Simulation summary

At the HSE06 level, a carbon–carbon defect pair (C_O–C_O) in monoclinic O₂Zr (#14) (ground-state configuration in each charge state) (remark: the supercell may bias an open shell's anisotropy; a charge isn't stable at this strain; not checked against measurements) shows a change in defect formation energy at +1.5% volumetric strain under hydrostatic deformation, charge state +1, Fermi level at the VBM of -56 meV.
At the HSE06 level, a tungsten–lithium defect pair (W_In–Li_Zn) in GaInO₄Zn (#10) (cation-ordered cell, minimum-energy defect configuration for every charge state) (remark: the supercell may bias an open shell's anisotropy; a charge isn't stable at this strain; not checked against measurements) shows a formation energy change ΔE_form of the defect in charge state 0 for a +1.5% hydrostatic change in cell volume of 73 meV and a change in defect formation energy at +2% biaxial strain in the (001) plane for charge state 0 of 91 meV.
At the HSE06 level, a nitrogen–nitrogen defect pair (N_O–N_O) in anatase (O₂Ti) (ground-state configuration in each charge state) (remark: an unsure charge correction; not checked against measurements) shows a change in defect formation energy at +1.5% volumetric strain under hydrostatic deformation, charge state +2, Fermi level at the VBM of -230 meV, a ΔE_form (+2% biaxial strain, (001) plane, q = +2, EF at VBM) of -213 meV and a strain-induced shift in formation energy for the lowest-energy defect orientation, uniaxial stress along [100], +1% strain, q = +2, EF = E_VBM of -125 meV.
According to HSE06, a sulfur divacancy (V_S–V_S) in sphalerite (SZn) (ground-state configuration in each charge state) (remark: not checked against measurements) has a change in defect formation energy at +1.5% volumetric strain under hydrostatic deformation, charge state -2, Fermi level at the VBM of 252 meV, an E_f(ε) − E_f(0) for charge state q = -2 with EF at the VBM, biaxial strain ε = -2% in the (001) plane, most favorable orientation of -628 meV, a strain-induced shift in formation energy for the lowest-energy defect orientation, uniaxial stress along [110], -1% strain, q = -2, EF = E_VBM of -216 meV and a strain-induced shift in formation energy for the lowest-energy defect orientation, uniaxial stress along [110], +1% strain, q = -2, EF = E_VBM of -30 meV.
At the PBEsol level, a substitutional manganese impurity at the titanium site in rock-salt NTi (remark: not checked against measurements) shows a formation energy relative to the unstrained crystal at +1.5% hydrostatic volume strain of 5 meV, a change in defect formation energy at +2% biaxial strain in the (001) plane of -24 meV, a formation energy relative to the unstrained crystal at -1% strain under [100] uniaxial stress of -14 meV and a formation energy relative to the unstrained crystal at +1% strain under [100] uniaxial stress of -5 meV.
According to HSE06, a nitrogen–nitrogen defect pair (N_O–N_O) in bixbyite In₂O₃ (ground-state configuration in each charge state) (remark: the supercell may bias an open shell's anisotropy; a charge isn't stable at this strain; not checked against measurements) has a change in defect formation energy at +1.5% volumetric strain under hydrostatic deformation, charge state +1, Fermi level at the VBM of -63 meV and an E_f(ε) − E_f(0) for charge state q = +1 with EF at the VBM, biaxial strain ε = +2% in the (001) plane, most favorable orientation of -194 meV.
According to HSE06, As on Si's site next to interstitial F in α-quartz SiO2 (P3221) (in its lowest form at each charge) (remark: not checked against measurements) has a formation energy change ΔE_form of the defect in charge state 0 for a +1.5% hydrostatic change in cell volume of -84 meV, a change in defect formation energy at -2% biaxial strain in the (001) plane for charge state 0 of 216 meV, a change in defect formation energy at +2% biaxial strain in the (001) plane for charge state 0 of -194 meV, a change in defect formation energy at -1% strain under uniaxial stress along [100] for charge state 0, most favorable orientation of 22 meV and a change in defect formation energy at +1% strain under uniaxial stress along [100] for charge state 0, most favorable orientation of -69 meV.
According to PBEsol, Cr on Ir's site in fcc Ir (Fm-3m) (remark: it may have changed its form; this method missed its lab check) has a formation energy relative to the unstrained crystal at +1.5% hydrostatic volume strain of 89 meV and a change in defect formation energy at +2% biaxial strain in the (111) plane of 155 meV.
At the HSE06 level, a hydrogen–phosphorus defect pair (Hᵢ–P_C) in 4H-CSi (ground-state configuration in each charge state) (remark: the pair may not be bound; it may have changed its form; not checked against measurements) shows a change in defect formation energy at +1.5% volumetric strain under hydrostatic deformation, charge state +2, Fermi level at the VBM of -338 meV.
According to HSE06, a substitutional iron impurity at the zinc site in zincite (OZn) (ground-state configuration in each charge state) (remark: a charge isn't stable at this strain; not checked against measurements) has a formation energy change ΔE_form of the defect in charge state 0 for a +1.5% hydrostatic change in cell volume of -18 meV and a change in defect formation energy at +2% biaxial strain in the (001) plane for charge state 0 of -43 meV.